Simulation summary

compound & symmetry & system & theory & remark & ionization potential [eV] \\
\hline
antifluorite potassium sulphide & - & (111) slab, 4.3-Å-thick slab & HSEsol & - & 3.77 \\
ordered AlTe0.5Se0.5 & - & two-dimensional crystal & PBEsol+D3(BJ) & doubtful & 5.09 \\
phosphorus & - & antimony at a substitutional site (Sb_P) in a sheet, doped with 12.5% antimony, biaxially strained in-plane by +0.8% & HSE06 & doubtful & 5.12 \\
bismuth(III) sulfide & R-3m & two-dimensional crystal, layer number N = 1 & HSE03 & - & 6.77 \\
B-phase vanadium dioxide & - & (100) slab, 5.7-Å-thick slab & r²SCAN & - & 5.59 \\
Sn2SiGeSe8 & - & sheet & PBEsol+D3(BJ) & - & 5.65 \\
InAl2P3 & - & (010) film, about 12 Å thick ({110} on the underlying cubic axes), with As for the outermost P & HSE06@PBE & - & 5.71 \\
Cs2GeCl6 & Fm-3m & (111) surface, 5.7 Å film & GGA-PBE & - & 6.52 \\
ordered In0.5Ga0.5S0.5Se0.5 & R3m & two-dimensional crystal, 3-layer-thick film & PBE0@PBE & doubtful & 5.63 \\
Ba2ZrSnP2Cl2 & - & sheet & GGA-PBEsol & doubtful & 3.60 \\
Ge3SSeTe & Cm & (010) slab, 8.0-Å-thick slab & GGA-PBE & - & 4.95 \\
MgCl2 & Pmma & sheet, 3 layers & HSE06 & - & 8.55 \\
ordered Ge0.5Si0.5O2 & P2_1/c & (010) slab, 10.9-Å-thick slab & HSE06@PBE & - & 9.75 \\
zinc metagermanate ilmenite & - & (11-20) slab, 5.0-Å-thick slab & r²SCAN & - & 7.32 \\
MoSnO5 & P2_1/m & two-dimensional crystal, 2-layer-thick film & HSE06@PBE & - & 9.51 \\
lead(II) bromide & P6_3mc & two-dimensional crystal, 2-layer-thick film & HSE06@PBE & - & 7.54 \\
tetragonal WO3 & P4/ncc & (100) surface, 10.5 Å film & r²SCAN+rVV10 & - & 8.96 \\
Bi3SbSe2Te4 & Cm & (010) slab, 6.4-Å-thick slab & GGA-PBEsol & - & 5.05 \\
ZnPS3 & C2/m & two-dimensional crystal, 2-layer-thick film & r²SCAN+rVV10 & - & 6.30 \\
In2CuPS2 & I-4m2 & (100) slab, 8.0-Å-thick slab & HSE06 & - & 5.18 \\
ordered GaSe0.625Te0.25S0.125 & - & two-dimensional crystal & MS2 & - & 5.87 \\
CsCNS & Pnma & (100) slab, 4.0-Å-thick slab & r²SCAN & - & 6.07 \\
CdPbSSe & R3m & (11-20) slab, 6.0-Å-thick slab & LDA & - & 5.12 \\
Sn2Pb3S4Se & R3m & (11-20) slab, 6.4-Å-thick slab & GGA-PBE & - & 4.37 \\